{"formula": "gaseous Y(SMe)3⁻", "case": "doublet, anion of: tris(methanethiolato)yttrium", "xc": "ωB97X-D3(BJ)", "zero-point energy correction [eV]": 3.159}
{"formula": "amorphous Al2O3 between TaN(001) electrodes with 4.8 more O per nm²", "case": "Al atom (bonded to 5 O at 1.74 to 2.14 Å; 5.4 Å into the amorphous Al2O3 from the electrode's outer plane) in a stack", "xc": "r²SCAN ΔSCF", "remark": "atoms' shifts narrowly missed their lab check; one small model of the interface; the stack has a lower, rebuilt form; the oxide's binding energies are probably too high", "Fermi-level-referenced Al 2p binding energy (calibrated with one measured line) [eV]": 76.04}